Compound, Symmetry, Method, Density of states within about 0.2 eV of the Fermi level [states/eV per atom], Shear modulus (Hill average) [GPa], Young's modulus (Hill average) [GPa], Elastic constant C11 [GPa], Elastic constant C12 [GPa], Elastic constant C13 [GPa]
SrCaAu₂Sn₂, No. 164, DFT (PBEsol), 0.314, 34.57, 86.35, 142.4, 53.86, 24.30